Calculated properties

bare Mo(110), reaction MoOCl4 → MoOCl3* + Cl* at a full inhibitor layer of pyridine (bound by pyridine → C5H4N* + ½ H2; 4.6 per nm²), less one molecule per cell,, 1.54 nm² cell by r2SCAN+rVV10 (remark: not checked against measurements; the inhibitors move aside, over an unknown barrier) => reaction energy (from the separated reactants to the adsorbed products) -4.09 eV
gaseous Ru(CO)3(thf)⁻, doublet, anion of: tricarbonyl(tetrahydrofuran)ruthenium by ωB97X-D3(BJ) => largest C-Ru-O angle 115 degrees
substitutional H on an O site in amorphous indium zinc oxide (In/Zn = 2/1), mean of the values at the individual sites by HSE06 + transition-state theory with r2SCAN prefactors (remark: a learned potential made the glass; not checked against measurements; in r2SCAN it would probably ionise first at some sites) => log10 of the lowest-barrier hop's rate per second (charge +1, from H on metal to a hydroxyl, at 100 °C) -2.0, log10 of the lowest-barrier hop's rate per second (charge +1, from H on metal to a hydroxyl, at 250 °C) 2.3, log10 of the lowest-barrier hop's rate per second (charge +1, from H on metal to a hydroxyl, at 400 °C) 4.7
amorphous Si₃N₄ with surface densities of 4.3 NH₂ and 4.3 NH per nm², reaction [C5H7O2]* + HfI4 → I* + [C5H7O2]HfI3 at a full inhibitor layer of acetylacetone (enol) (bound by Hacac + NH2* → C5H7O2* + NH3; 3.4 per nm²), less one molecule per cell,, 1.16 nm² surface unit cell by rev-vdW-DF2//r2SCAN+rVV10 (remark: not checked against measurements; its edge-sharing tetrahedra may be unusually reactive; one patch of a glass that a learned potential made; the slab has a lower form) => transition-state energy (relative to the separated reactants) 0.63 eV, activation barrier (from the adsorbed state) 2.07 eV, reaction energy (from the separated reactants to the adsorbed products) -1.21 eV, reaction energy (from the separated reactants to the separated products) -0.46 eV
3C-SiC (F-43m), W on C's site, with the pure elements as reservoirs by hybrid DFT (HSE06) (remark: a hybrid suits this metal reservoir poorly; not checked against measurements) => formation energy with Fermi level in mid gap 8.14 eV, most stable charge with Fermi level in mid gap 2 e, formation energy with Fermi level at valence band top (charge +2) 5.91 eV, formation energy with Fermi level at valence band top (charge +1) 7.26 eV, formation energy with Fermi level at valence band top (charge 0) 9.12 eV
180° DW on (112̄0) in wurtzite-type Al₀.₆₆₇Mg₀.₁₆₇Ti₀.₁₆₇N, armchair 180° wall, one random site decoration, 240 sites by r2SCAN+rVV10 => mean bond length of Al (inside a domain) 1.900 Å, mean bond length of Mg (inside a domain) 2.051 Å, mean bond length of Ti (inside a domain) 1.924 Å, mean bond length of Al (at the wall) 1.895 Å, mean bond length of Mg (at the wall) 2.044 Å, mean bond length of Ti (at the wall) 1.924 Å
amorphous SiO2 with 4.1 OH per nm², C atom (in CH3; bonded to 3 H, and to Si of the surface) of reacted AlMe3 (split into C2H6Al (on O) and CH3 (on Si)), coverage 0.69 per nm² by r2SCAN+rVV10 (remark: one small patch, and a learned potential made the glass; the surface is metastable, as it has a lower form; other products may be lower) => bond length C-H 1.09 Å, bond length C-Si (to the surface) 1.82 Å, height above the adsorbate-free surface's top heavy atom 0.7 Å
hydroxylated m-ZrO₂(1̄11) with 4.5 bridging OH/nm², reaction MoCp2H2 → MoH(C5H5)2* + H* (MoCp2H2 = bis(cyclopentadienyl)dihydridomolybdenum), lateral cell area 1.33 nm², under 10 Pa of gas by transition-state theory on HSE06-D3(BJ)//r2SCAN+rVV10 (remark: r2SCAN+rVV10 missed its lab check on sticking probabilities; includes a rearrangement of the surface; with estimated vibrations) => log10 of the rate constant of the reaction from the adsorbed state in s⁻¹ (250 °C) -10.5
w-AlN:La with La at 8.33% of cation sites, film orientation (0001), +3% biaxial strain, single quasi-random Al₄₄La₄N₄₈ supercell, mono-domain by r2SCAN+rVV10 => clamped-ion piezoelectric constant e33 -0.37 C/m², internal-strain part of the piezoelectric constant e33 2.54 C/m², clamped-ion elastic constant C33 386 GPa
the gas-phase reaction SnF(OH)3 → Sn(OH)3 + F by a collision-limit estimate on ωB97M(2)//PBE0-D3(BJ) (remark: not checked against measurements) => log10 of an upper bound on the high-pressure rate constant in s⁻¹ (200 °C) -35.3, log10 of an upper bound on the high-pressure rate constant in s⁻¹ (300 °C) -26.2, log10 of an upper bound on the high-pressure rate constant in s⁻¹ (400 °C) -19.9
amorphous multicomponent oxide with In, Ga and Zn cations in a mole ratio of 1:3:2, O atom (bonded to 1 Ga and 2 Zn; 3.82 Å from the defect) at an O vacancy holding two H (charge +2; as one H on metal and a hydroxyl; the missing O was bonded to 1 In, 1 Ga and 2 Zn; nearest metals Ga at 1.7 Å, Zn at 2.1 Å, Zn at 2.3 Å, In at 2.8 Å and Ga at 3.5 Å) by HSE06 on r2SCAN geometries (remark: such values missed their lab check; a learned potential made the glass) => quadrupole coupling C_Q of ¹⁷O 5.31 MHz
Co(C₂H₇O₇P₂)(H₂O)₄⁺ (aq), octahedral, quartet, ligand bound by 2 phosphoryl O, protonated at alcohol O and phosphoryl O ×3; ligand, in any protonation state: 1-hydroxyethane-1,1-diphosphonate by B3LYP-D4/C-PCM with no outer waters => highest harmonic wavenumber 3824 cm-1